First-principles data

r2SCAN+rVV10 gives In4Sb3As (P-43m) a NN In–As separation of 2.68 Å and a NN In–Sb separation of 2.81 Å. DFT (r2SCAN) predicts that Ra3ZnNb2O9 (P-3m1) has a NN Nb–O separation of 1.93 Å, a NN Zn–O separation of 2.18 Å and a NN Ra–O separation of 2.92 Å.